Formula & Symmetry & Theory & Result \\
\hline
Mn$_{7}$F$_{18}$ & P$\bar{1}$, #2 & r2SCAN+U & effective density of valence states at 300 K 3.8e+20 per cm³; distance to the next valence band of its spin 0.40 eV \\
Al(SO$_{4}$)F & C2/c, #15 & DFT-r2SCAN & bulk modulus 92 GPa \\